| formula | symmetry | system | theory | remark | result |
|---|---|---|---|---|---|
| CdMg₃Te₄ | P4̄3m, cubic | point defect Cr_Mg, ordered alloy | r2SCAN+rVV10 | - | local moment on the Cr atom (charge 0, in its PAW sphere) 3.44 μB; local moment on the Cr atom (charge -1, in its PAW sphere) 3.78 μB |
| fluorite calcium fluoride | - | point defect Crᵢ | r2SCAN | a lower state may be missing | local moment on the Cr atom (charge -3, in its PAW sphere) 3.70 μB; local moment on the Cr atom (charge -4, in its PAW sphere) 3.68 μB |